DFT (r2SCAN) gives orthorhombic W₃FeB₃ (space group Cmcm, #63) a net magnetization of 0.22 μB per atom.
DFT (r2SCAN) predicts that MgRuO4 (space group P2/c) (remark: With all its spins parallel, the crystal lies 55 meV per spin above this order in r2SCAN, which is far more than in the model. So its spins don't follow the model, and none of these values can be relied on) has an average on-site plus induced spin moment μ_s per Ru of 1.71 μB.
r2SCAN+rVV10 predicts that monoclinic CdSbI (space group P2₁/m, #11) has an elastic stiffness C11 of 36.7 GPa, an elastic stiffness C12 of 3.5 GPa, an elastic stiffness C13 of 8.7 GPa, an elastic stiffness C22 of 46.3 GPa, an elastic stiffness C23 of 13.0 GPa and an elastic stiffness C33 of 16.7 GPa.
r2SCAN+rVV10 gives triclinic C₁₀H₈BiCl₃N₂ (space group P1̄, #2) a bulk-to-shear modulus ratio of 2.30, a speed of sound (longitudinal) of 3.50 km/s, a shear-wave speed c_s of 1.83 km/s, a Debye sound velocity v_D of 2.05 km/s, a θ_D of 260 K and a minimum lattice thermal conductivity of 0.72 W/(m·K).
r2SCAN+U gives rhombohedral Ni₃Cr₂V(PO₄)₆ (space group R3, #146) a net magnetization of 0.08 μB per atom.
DFT (r2SCAN) gives tetragonal BaCoIrAs₂ (space group I4̄m2, #119) a DOS(E_F) of 0.54 per eV per atom.
DFT (r2SCAN) gives tetragonal Mg₂AgBi (space group P4/mmm, #123) a λ_dip (reflectance) of 540 nm and a reflectance at the dip minimum of 72 %.
DFT (r2SCAN) predicts that cubic Pd₂AgSb (space group Fm3̄m, #225) has a heat of formation of -0.29 eV/atom.
r2SCAN+rVV10 predicts that orthorhombic NaPSe₄ (space group Ama2, #40) has an in-plane effective electron mass m*_e,∥ of 0.10 m_0, a conduction-band density-of-states effective mass of 3.4 m_0, an effective density of states in the conduction band at 300 K of 1.5e+20 cm^-3, a spacing of the two lowest CBs of 0.00 eV, an effective mass of holes of 0.29 m_0 and an in-plane effective mass of holes of 0.21 m_0.
DFT (r2SCAN) predicts that K4Mg3H10 (space group I4/mmm) has a conduction-band effective mass of 0.81 m_0.
DFT (r2SCAN) predicts that orthorhombic Ba₂InAl (space group Imm2, #44) has an In–Al nearest-neighbor distance of 2.72 angstrom and a closest Ba–Ba contact distance of 3.53 angstrom.
DFT (r2SCAN) gives monoclinic La₃Ni₂Au₄ (space group C2/m, #12) an ε″ (interband, 3 eV) of 8.6 and an ε″ (interband, 5 eV) of 6.6.